r2SCAN+rVV10 gives the band of the Si-H stretch of SiH bonded to three Si (2 modes per cell) at the reacting site after the step SiH2Cl2(g) → SiH2Cl* + Cl* (at two bonded surface atoms (bare Si and bare Ge)) on H-terminated Si(110) (apart from the reaction site) (slab model with a cell area of 1.3 nm²) (remark: the product may have lower forms) a harmonic wavenumber of the band's lowest mode of 2179 cm-1 and a harmonic wavenumber of the band's highest mode of 2184 cm-1.
r2SCAN+rVV10 gives the band of the bend of OH bonded to Si (mixed with the Si-O stretch of OH bonded to Si; 2 modes per cell) at the reacting site before the step O-SiMe3* + GaMe3 → O-GaMe2* + SiMe4 (earlier: SiMe3(NMe2) binds at O-H and loses NMe2 as HNMe2) on α-cristobalite SiO2(101) surface with 4.9 single silanol groups per nm² (slab model with a cell area of 1.6 nm²) (remark: such values missed their lab check in r2SCAN+rVV10) a harmonic wavenumber of the band's lowest mode of 889 cm-1, a harmonic wavenumber of the band's highest mode of 902 cm-1, a harmonic wavenumber (as seen by a field normal to the surface) of 902 cm-1 and a harmonic wavenumber (as seen by a field parallel to the surface) of 897 cm-1.